Calculated properties

## IrCoGe2 (space group P4/mmm), (110) surface, 4.1 Å film
r²SCAN results
calculated band gap: 0.0 eV

## Mo<sub>5</sub>Ir<sub>4</sub>Rh (space group P4/mmm, No. 123), (1 1 0) face, thickness t = 3.9 Å
HSE06 results
calculated band gap: 0.0 eV